Task: estimate the r2SCAN+U result for Sn$_{2}$Co$_{3}$Ni$_{3}$Li$_{4}$O$_{16}$ (Cm).
Answer: Curie Weiss temperature 27 K

Task: estimate the r2SCAN shifted to the HSE06 gap result for CuCeOSe (P4/nmm).
Answer: refractive index at long wavelengths 2.46, electronic permittivity 6.05, refractive index at 589 nm 2.59, birefringence at long wavelengths 0.079, birefringence at 589 nm 0.098 and onset of direct absorption at 1 per μm 2.57 eV